DFT results

With ωB97M-V//ωB97X-D3(BJ), we obtain for gaseous PH(CF3) (name: hydrido(trifluoromethyl)phosphorus) a contribution of phosphorus 3p atomic orbitals to the molecular orbital holding the excess electron in the relaxed anion of 91 % and an RMS radius of the excess-electron orbital in the relaxed anion of 1.6 Å.

With ωB97M-V//ωB97X-D3(BJ), we obtain for gaseous PBr3 (name: phosphorus tribromide) a contribution of phosphorus 3p atomic orbitals to the molecular orbital holding the excess electron in the relaxed anion of 61 %, a contribution of bromine 4p atomic orbitals to the molecular orbital holding the excess electron in the relaxed anion of 35 % and an RMS radius of the excess-electron orbital in the relaxed anion of 2.0 Å.